Nb8Rh [I4/mmm] by DFT (PBEsol) → E_form -0.15 eV per atom
Cu3Ge [I4/mmm] by r2SCAN+SOC (remark: doubtful: it includes the strain energy of another functional's geometry) → E_form 0.04 eV per atom
MoWGa4Sb2O16 [Immm] by N12 (remark: doubtful: it includes the strain energy of another functional's geometry) → E_form -1.78 eV per atom
Sr5Pt2Sn [I4/mcm] by PET-OMat-S (machine-learned potential) → E_form -0.71 eV per atom
PdCo3SiGe3 [Cm] by SevenNet-l3i5 (machine-learned potential) → E_form -0.30 eV per atom
Ru3Ir2Ni [P3m1] by DFT (PBEsol) → E_form 0.04 eV per atom
Mg3CdPdPtCu6 [R3m] by BEEF-vdW (remark: doubtful: it includes the strain energy of another functional's geometry) → E_form -0.25 eV per atom
Hf3Se2 [I4/mmm], sheet, 1 layer by optB86b-vdW (remark: doubtful: it includes the strain energy of another functional's geometry) → E_form -0.88 eV per atom
In5NP3As [R3m] by TM (remark: doubtful: it includes the strain energy of another functional's geometry) → E_form -0.02 eV per atom
Sc3S2 [R-3m] by r2SCAN-L (remark: doubtful: it includes the strain energy of another functional's geometry) → E_form -1.63 eV per atom
BaSr2Ga2Si2 [Immm] by HSE06 hybrid DFT (remark: doubtful: it includes the strain energy of another functional's geometry) → E_form -0.51 eV per atom
Ti6IrCo [I4/mmm] by r2SCAN meta-GGA → E_form -0.38 eV per atom
LaAg2Zn [R-3m] by r2SCAN+SOC (remark: doubtful: it includes the strain energy of another functional's geometry) → E_form -0.24 eV per atom
Pd2Ni5 [R-3m] by r2SCAN meta-GGA (remark: doubtful: it includes the strain energy of another functional's geometry) → E_form 0.08 eV per atom
La2ZnGa2 [C2/m] by DFT (PBEsol) → E_form -0.56 eV per atom
In2GaTeSe2 [Cm] by r2SCAN+D3(BJ) → E_form -0.57 eV per atom
Ru5AuGa6 [Immm] by PET-OMAD-S (machine-learned potential) → E_form -0.33 eV per atom
HfMoZr2Se8 [C2/m] by rev-vdW-DF2 → E_form -1.08 eV per atom
CdMgZn3O5 [P1] by DFT (PBEsol) → E_form -1.63 eV per atom
InCu3Au4Sn4 [C2/m] by GAM (remark: doubtful: it includes the strain energy of another functional's geometry) → E_form 0.02 eV per atom
Mg2Cd2SeTe3 [Amm2] by HSE06 hybrid DFT → E_form -0.86 eV per atom
RuRhNi2 [I-4m2] by HSE06 hybrid DFT (remark: doubtful: it includes the strain energy of another functional's geometry) → E_form 0.16 eV per atom
Co4Ni3Pd [P-6m2] by DFT (PBEsol) → E_form 0.04 eV per atom
Ce4S5O3 [P-43m] by r2SCAN meta-GGA → E_form -2.30 eV per atom
Sc3Cu4Si2 [P-62m] by WC (remark: doubtful: it includes the strain energy of another functional's geometry) → E_form -0.56 eV per atom
LaPdPt3Al3 [P2/m] by AM05 (remark: doubtful: it includes the strain energy of another functional's geometry) → E_form -0.99 eV per atom
Sc2Rh4ZnAgB [I4mm] by r2SCAN+rVV10 (remark: doubtful: it includes the strain energy of another functional's geometry) → E_form -0.69 eV per atom
KHfO3 [C2/m] by r2SCAN meta-GGA → E_form -2.76 eV per atom
BaSr2Te2S [C2/c] by DFT (PBEsol) → E_form -1.85 eV per atom
Pd10InHgSe2 [I4/mmm] by MS-B86bl (remark: doubtful: it includes the strain energy of another functional's geometry) → E_form -0.29 eV per atom
Nb3W3Al2 [R32] by PET-OMAD-S (machine-learned potential) → E_form -0.10 eV per atom
SrAs3 [C2/m] by r2SCAN meta-GGA → E_form -0.74 eV per atom